Simulation summary

When Ba2Ta2O7 (Imma) is calculated with r2SCAN, the magnetic moment is 0.00 Bohr magnetons per atom.
We ran r2SCAN on a neutral vacant oxygen site (Va_O) in Ba3Ta4NbO15 (P4/mbm) and found that its change in total supercell magnetisation on introducing a vacancy is 0.00 μ_B.